## diffusion of the interstitial B along the Σ5 (210)[001] symmetric tilt grain boundary in fluorite NiSi2
DFT (PBEsol) results
remark: not checked against measurements; some host atoms leave their sites in the lowest form
segregation energy from the same defect in bulk NiSi2 (negative if bound): -3.30 eV